Simulation summary

compound  symmetry  system  functional  remark  result
Pt2GeSi2(100) slab  P2_1/m, No. 11  11.9-Å-thick slab  r²SCAN  -  density of states N(E) averaged over approximately EF ± 0.2 eV 0.399 states/eV per atom
CdHg3BeSTe4  Pm, No. 6  -  HSE06  doubtful: the k-mesh, or the interpolation on it, may be too coarse  cell volume per atom 30.7 Å^3/atom